Calculations on Y$_3$Pd$_2$Al$_7$ (No. 166) (uniaxial [0001] strain of +2%, laterally clamped) with MACE-MPA-0 (machine-learned potential) yield an energy relative to the unstrained cell of 3.714 meV/atom and a uniaxial stress, positive in tension of 3.033 GPa.